Computed values

terbium nitride [Fm-3m, #225] | r2SCAN meta-GGA | isotropic shear modulus 129 GPa | isotropic Young's modulus 310 GPa | isotropic Poisson's ratio 0.199 | elastic constant C11 351 GPa | elastic constant C12 81.3 GPa | elastic constant C13 81.3 GPa